Calculated properties

Sc5Si2Te2 [Cmce] was studied in DFT (r2SCAN), where its silicon site moment equals -0.03 Bohr magnetons.

Cs3CrF7 [Pbam] was studied in r2SCAN+U, where its chromium site moment equals 1.63 Bohr magnetons.